compound  symmetry  case  functional  remark  result
AuAgSn2 intermetallic  P2_1/m  -  PET-MAD-S 1.6 (machine-learned potential)  -  average volume per atom 22.1 A^3/atom
Pd2CaPAs  I4mm  silicon atom occupying an arsenic lattice site (Si_As), 1 in 9  r2SCAN  -  lattice constant a 4.215 angstrom; length of lattice vector c 9.957 angstrom; ⟨d⟩ from the doped site to its 5 NNs 2.383 angstrom; relative variation of the volume per atom -0.452 %
CsSiTe3  Cc  neutral missing silicon atom (v_Si) (site 1 of 2), 40-atom cell  DD-r2SCANH  -  calculated largest gap near EF 2.104 eV; calculated ε(lowest unoccupied) − ε(highest occupied) 2.104 eV
MgZn2O3 (magnesium zinc oxide)  C222_1  (110) face, 12.9 Å film  LDA  doubtful: it includes the strain energy of another functional's geometry  surface energy per unit area 2.12 J/m^2